With HISS, we obtain for the (001) face of BaTiO$_{3}$ in P2$_{1}$/m, no. 11 (18.9 Å thick film) an electron affinity of 0.87 eV. When BaTiO3 (phase not stated) is measured, the electron affinity is 3.82 eV (conduction band minimum relative to vacuum).
With hybrid DFT (HSE06), we obtain for the (11-20) face of YTlGeBr$_{6}$ in P312, no. 149 (10.8 Å thick film) an electron affinity of 2.91 eV.
With hybrid DFT (HSE06), we obtain for the (100) face of MgCd$_{2}$SSe$_{2}$ in Immm, no. 71 (7.8 Å thick film) an electron affinity of 4.39 eV.
Calculations on a 2D slab of Ga$_{2}$TeS in C2/m, no. 12 (2 ML) with PBEsol+D3(BJ) yield an electron affinity of 4.24 eV.
With DFT-LDA, we obtain for the (001) face of KCl$_{3}$ in P-1, no. 2 (22.8 Å thick film) an electron affinity of 5.00 eV.
With TASK, we obtain for the (100) face of Tl$_{2}$HgGeTe$_{4}$ in I-42m, no. 121 (12.5 Å thick film) an electron affinity of 4.25 eV.
With SCAN, we obtain for the (100) face of CdZnSe$_{2}$ in Pmn2$_{1}$, no. 31 (8.2 Å thick film) an electron affinity of 3.96 eV.
Calculations on the (010) face of ScInN$_{2}$ in Pmc2$_{1}$, no. 26 (12.2 Å thick film) with hybrid DFT (HSE06) yield an electron affinity of 3.54 eV.